Calculated properties

We ran PET-OMat-S (machine-learned potential) on the (100) face of Co<sub>6</sub>Pd (space group I4/mmm, No. 139) (3.8 Å film) and found that its surface energy per unit area is 2.3 J/m². We ran vdW-DF3-opt1 on the (100) surface of SrPd2GaSn (space group P4/nmm) (9.2 Å film) (remark: doubtful: it includes the strain energy of another functional's geometry) and found that its surface energy per unit area is 1.0 J/m². When the (11-20) face of ordered Mg<sub>0.25</sub>Hg<sub>0.75</sub>S<sub>0.75</sub>Se<sub>0.25</sub> (space group R3m, No. 160) (4.2 Å film) is calculated with r²SCAN+rVV10 (remark: doubtful: it includes the strain energy of another functional's geometry), the surface energy per unit area is 0.4 J/m². When the (110) face of ScZrRh<sub>2</sub> (space group Fm-3m, No. 225) (11.4 Å film) is calculated with TM (remark: doubtful: it includes the strain energy of another functional's geometry), the surface energy per unit area is 1.8 J/m². We ran SevenNet-0 (machine-learned potential) on the (010) face of Ca<sub>2</sub>LaTaO<sub>6</sub> (space group C2/m, No. 12) (5.9 Å film) and found that its surface energy per unit area is 0.7 J/m². We ran DFT (r2SCAN) on the (11-20) surface of Nb3VN4 (space group P3m1) (4.7 Å film) and found that its surface energy per unit area is 1.4 J/m². When the (010) surface of CoCu2Al (space group C2/m) (4.0 Å film) is calculated with DFT (r2SCAN), the surface energy per unit area is 2.0 J/m². We ran MS0 on the (100) face of CaPdAuGa<sub>2</sub> (space group P4/nmm, No. 129) (8.4 Å film) (remark: doubtful: it includes the strain energy of another functional's geometry) and found that its surface energy per unit area is 1.1 J/m². When the (10-10) face of MgZrSb<sub>2</sub> (space group P-3m1, No. 164) (10.6 Å film) is calculated with MS-B86bl (remark: doubtful: it includes the strain energy of another functional's geometry), the surface energy per unit area is 0.8 J/m². When the (11-20) surface of Ta4Al2CN (space group P-3m1) (6.0 Å film) is calculated with SevenNet-0 (machine-learned potential), the surface energy per unit area is 2.2 J/m². We ran HSE12s on the (100) face of TiNi<sub>2</sub>Cu (space group Pmmn, No. 59) (8.3 Å film) (remark: doubtful: it includes the strain energy of another functional's geometry) and found that its surface energy per unit area is 2.0 J/m². When the (110) face of YPdAuIn (space group F-43m, No. 216) (9.6 Å film) is calculated with vdW-DF3-opt2 (remark: doubtful: it includes the strain energy of another functional's geometry), the surface energy per unit area is 1.2 J/m². When the (101) face of HfTi<sub>2</sub>Si<sub>2</sub> (space group P4/mbm, No. 127) (7.5 Å film) is calculated with DFT (PBEsol), the surface energy per unit area is 2.6 J/m². We ran PET-OMAD-S+D3(BJ) (machine-learned potential) on the (100) face of ordered HgSe<sub>0.5</sub>Te<sub>0.5</sub> (space group Pmn2<sub>1</sub>, No. 31) (6.7 Å film) and found that its surface energy per unit area is 0.4 J/m². We ran DFT (r2SCAN) on the (001) face of LaPd<sub>4</sub>Sn<sub>2</sub> (space group P4<sub>2</sub>/mnm, No. 136) (10.6 Å film) and found that its surface energy per unit area is 1.3 J/m². We ran r²SCAN+D3(BJ) on the (100) face of ordered AgGaS<sub>0.5</sub>Se<sub>1.5</sub> (space group C2, No. 5) (10.9 Å film) and found that its surface energy per unit area is 0.8 J/m².